First-principles data

Task: estimate the r2SCAN meta-GGA result for MoTaS₃Se (P3m1, no. 156) (remark: doubtful).
Answer: D(E) averaged from about 0.4 eV below to about 0.4 eV above E_F 0.334 states/eV per atom

Task: estimate the PBE+D3(BJ) result for a free-standing 2D crystal of WAu₂S₄ (P-42m, no. 111) (1L).
Answer: avg. NN distance r_NN 2.332 Å, thickness between the outermost atoms 2.833 Å and a-axis length 5.729 Å

Q: What does PET-OMAD-S (machine-learned potential) give for the ordered Zr₀.₂₅Ti₀.₇₅N(010) surface (C2/m, no. 12) (4.6 Å thick film)?
A: The surface energy is 3.0 J/m².

Task: estimate the PBE+D3(BJ) result for In₆Se₅S (Cm, no. 8).
Answer: formation energy from the elements -0.5 eV per atom

Task: estimate the PBE+D3 result for the cristobalite-type BAsO₄(100) surface (9.0 Å thick film).
Answer: E_vac − E_CBM 5.6 eV

Q: What does DFT (PBE) give for ZnSr₂TeO₆ (Fm-3m, no. 225)?
A: The K_0 is 114 GPa.

Task: estimate the DFT-LDA result for the CuW(110) surface (Cmme, no. 67) (10.2 Å thick film) (remark: doubtful).
Answer: DOS at the Fermi level 0.617 states/eV per atom

Q: What does rVV10 give for SnSb₂Se₂Te₂ (R3m, no. 160)?
A: The formation energy from the elements is -0.2 eV per atom.

Q: What does DFT (PBE) give for a neutral Ta vacancy in TaWS2Se2 (P3m1) (24-atom cell, from the pure elements) (remark: doubtful: it includes the strain energy of another functional's geometry)?
A: The E_form is 4.1 eV.

Task: estimate the rev-vdW-DF2 result for W₂NbSi₆ (Fmmm, no. 69) (remark: doubtful: it includes the strain energy of another functional's geometry).
Answer: formation energy from the elements -0.4 eV per atom

Task: estimate the DFT (PBE) result for the NbTi₂Hf₂N₅(010) surface (Imm2, no. 44) (4.4 Å thick film).
Answer: calculated E_g 0.0 eV

Task: estimate the DFT (PBE) result for Zr₆CN₅ (P2/m, no. 10).
Answer: D(E) averaged from about 0.4 eV below to about 0.4 eV above E_F 0.276 states/eV per atom

Q: What does DFT-LDA give for Mo₂WSi₆ (C222, no. 21) (remark: doubtful: it includes the strain energy of another functional's geometry)?
A: The formation energy from the elements is -0.5 eV per atom.

Task: estimate the r²SCAN+D3(BJ) result for a sheet of α-As2Te3 (C2/m) (1 layer).
Answer: energy of cleavage 0.4 J/m²

Task: estimate the DFT (PBEsol) result for the (11-20) surface of SiC3 (R3m) (5.6 Å film).
Answer: E_vac − E_VBM 5.1 eV

Q: What does PBE0@PBE give for BiTlS₂ (R-3m, no. 166)?
A: The calculated widest gap in the density of states around E_F is 1.728 eV and the calculated HOMO-LUMO energy gap ΔE_HL is 1.728 eV.
As measured, BiTlS2 (R-3m) has a band gap of 0.4 eV.

Q: What does DFT-LDA give for the (111) surface of fluorite-type CoSi2 (Fm-3m) (15.4 Å film)?
A: The D(E) averaged from about 0.2 eV below to about 0.2 eV above E_F is 0.469 states/eV per atom.

Task: estimate the r2SCAN meta-GGA result for the (0001) surface of Ni9Al2Ge (P-3m1) (18.3 Å film).
Answer: D(E) averaged from about 0.2 eV below to about 0.2 eV above E_F 0.654 states/eV per atom, spin polarization near the Fermi level -57.74 % and maximum atom-resolved spin moment 0.424 μB

Q: What does DFT (PBEsol) give for KRb₂F₃ (C2/c, no. 15)?
A: The formation energy from the elements is -2.7 eV per atom.

Q: What does DFT (PBE) give for zinc on the magnesium site in ordered MgGa₀.₅Al₁.₅O₄ (C2/m, no. 12) (substitution level 1/4)?
A: The calculated widest gap in the density of states around E_F is 3.018 eV and the calculated HOMO-LUMO energy gap ΔE_HL is 3.018 eV.

Q: What does r2SCAN meta-GGA give for a neutral boron vacancy in B₂PN (P-4m2, no. 115) (32-atom simulation cell)?
A: The average outward breathing displacement of the defect's nearest neighbours is 0.038 Å and the maximum host-atom displacement Δr_max is 0.298 Å.

Q: What does GFN1-xTB (tight binding) give for SiGe2C2 (Cm) (remark: doubtful: the cell and its end members may not have kept one structure)?
A: The ΔE_mix vs. Cm Si₃C₂ and Cm Ge₃C₂ is 189.3 meV atom⁻¹.

Q: What does r2SCAN meta-GGA give for a neutral silicon interstitial in ordered Hf₀.₂₅Zr₀.₇₅SiS (I4mm, no. 107) (24-atom simulation cell)?
A: The calculated HOMO-LUMO energy gap ΔE_HL is 0.000 eV.

Q: What does DFT (PBEsol) give for a neutral germanium vacancy in GeSi₂N₄ (Cc, no. 9) (28-site supercell, all Δμ = 0 relative to the elemental phases)?
A: The E_form is 8.6 eV.